* bare Mo(110), surface Mo atom (bonded to 10 Mo, and to Cl of the adsorbate; level with the adsorbate-free surface's top heavy atom; one of 10 alike) beside reacted WCl6 (split into Cl2W (on Mo) and 4 × Cl (on Mo)), coverage 0.89 per nm²: RPBE ΔSCF on r2SCAN+rVV10 geometries (remark: its lab check passed, but had no case like this; other products may be lower) binding energy of the Mo 3d5/2 photoemission line (zero at the Fermi level, calibrated using one measured line) 227.74 eV, Mo 3d5/2 BE shift from the substrate signal -0.16 eV